Simulation summary

According to DFT-HSE06, a V_B-Be_B pair in hexagonal boron nitride (at the measured lattice, charge -1, spin 1/2, about C1 symmetry, nucleus: B with 3 N at 1.42 to 1.50 Å, 4.08 Å from the atom with the most spin) (remark: in a test radical the isotropic part was over 25% off the all-electron value) has a principal ¹¹B hyperfine value (smallest in size) of 7.56 MHz, a principal ¹¹B hyperfine value (middle in size) of 7.71 MHz, a principal ¹¹B hyperfine value (largest in size) of 11.9 MHz and a core-polarization part of the isotropic ¹¹B hyperfine coupling of -0.74 MHz.